First-principles data

Formula, Symmetry, Case, Theory, Result
Be5Se2Te3(001) surface, I-4m2, "outermost layer half a plane of Be, subsurface Se, Be and Te, from the bulk band edges", DFT (r2SCAN), E_vac − E_CBM 3.06 eV
barite (barium sulfate), -, "point defect Sr(Ba), under the most favorable growth conditions for the defect", r2SCAN with HSE06 band edges, midgap formation energy -0.02 eV